Computed values

Within rev-vdW-DF2, the reaction HCOOH* → HCO* + OH* on Ru(10-15) precovered with 8.9 CO per nm² (1.35 nm² cell) (remark: this method missed its lab check on clean surfaces' barriers; the barrier may be too high, as the path starts above the reactants' lowest state; the layer rearranges into a higher form than its reference, and a lower one may exist; the search may have missed a lower arrangement of the layer; any barrier to entering the layer is left out) is found to have an energy of the transition state relative to the gas-phase reactant of 0.16 eV.
Within rev-vdW-DF2, the surface reaction (CH3)2NNH2_ads → N(CH3)2_ads + NH2_ads on Mo(110) with an O precoverage of 10.7 × 10¹⁴ atoms/cm² (supercell area of 1.12 nm²) (remark: this method missed its lab check on clean surfaces' barriers; the layer has a lower arrangement that the search missed; any barrier to entering the layer is left out) is found to have an energy of the transition state relative to the gas-phase reactant of -1.22 eV.
the reaction HCOOH* → HCOO* + H* on Rh(111) precovered with 1.3 acac per nm² (1.57 nm² cell, acac: acetylacetonate) was studied in rev-vdW-DF2 (remark: this method missed its lab check on clean surfaces' barriers; any barrier to entering the layer is left out), where its energy of the transition state relative to the gas-phase reactant equals -0.41 eV.
the reaction Ni(EtCp)2* → Ni(EtCp)* + (EtCp)* on Ni/Si-terminated NiSi(111) precovered with 2.6 N(CH3)2 per nm² (1.54 nm² cell) was studied in optB88-vdW//rev-vdW-DF2 (remark: the same calculation in rev-vdW-DF2 missed its lab check on clean surfaces' barriers; a lower path may have been missed; any barrier to entering the layer is left out; only an estimate, as no saddle converged), where its energy of the transition state relative to the gas-phase reactant equals -0.41 eV.